Calculated properties

| formula | space group | system | functional | remark | result |
|---|---|---|---|---|---|
| AgSn2 | Fm-3m | on the lattice of PtSn2 | PBE | doubtful | average DOS within approximately ±0.2 eV of the Fermi level 0.492 states/eV per atom; average Fermi velocity 10.75 10⁵ m/s |
| L12 Ni3Ge | Pm-3m | +2.4% uniaxial strain along [111], other dimensions held | PBEsol | doubtful | average DOS within approximately ±0.2 eV of the Fermi level 0.491 states/eV per atom |